Formula; Space group; Case; Functional; Remark; net magnetization [μB per atom]; experimental value
NiPS3; C2/m; freestanding sheet, 2-layer stack; LDA; not the ground state; 0.0; -
RuCoAl(100) surface; I4mm; t_film = 5.7 Å; PBEsol; doubtful; 0.4; -
MnBi2Te4; R-3m; freestanding sheet, 2-layer stack; r²SCAN+D3(BJ); -; 0.7; -
inverse Heusler Mn2RuSi(110) surface; -; t_film = 6.1 Å; PBEsol; doubtful; 1.0; -
Ni; -; thin film exposing the (111) face, about 12 Å thick, with copper in place of the outermost nickel; PBE; -; 0.4; -
RuTiO4; Cmmm; -; PBE; -; 0.2; -
FeNi5Ga2N2; I4/mmm; -; LDA; -; 0.2; -
PtNi2; -; thin film exposing the (001) face, thickness ≈ 12 Å, indexed as {110} in the underlying cubic cell, Ru substituted for the outermost Ni; r2SCAN; -; 0.8; -
LaMn2Ge2; I4/mmm; -; LDA; -; 0.8; saturation moment per atom 0.6 μB (ThCr2Si2 type, powder, 4.2 K, at 20 kOe, Faraday method)
tolbachite (CuCl2); C2/m; sheet, 2 layers; PBEsol+D3; -; 0.3; -
CoFe; R-3m; (11-20) surface, 5.1 Å film; PBE; -; 2.2; -
TiNbO4; I-4m2; -; HSEsol; -; 0.1; -